Calculated properties

| Formula | System | Functional | Remark | Activation barrier (from the adsorbed state) [eV] | Transition-state energy (relative to the separated reactants) [eV] | Reverse barrier [eV] |
|---|---|---|---|---|---|---|
| Si(110) with a monolayer of H (one on each outermost Si atom) | etch step (*Si)(*SiH)2SiF + H2O(g) → (*Si)(*SiH)SiF(OH) + *SiH2 (H2O breaking the Si-Si chain bond), 1.25 nm² cell | HSE06-D3(BJ)//r2SCAN+rVV10 | r2SCAN+rVV10 missed its lab check on barriers | 1.96 | 1.76 | 1.66 |
| α-cristobalite SiO2(101) with 4.9 Q3 silanols per nm² | etch step (*O)2(*S)SiF + HCl(g) → (*O)(*S)SiClF + *OH (HCl breaking the Si-O back bond; S in place of one of the site's O neighbours), 1.63 nm² cell | ωB97M-V//r2SCAN+rVV10 | r2SCAN+rVV10 missed its lab check on barriers | 1.46 | 1.19 | 0.40 |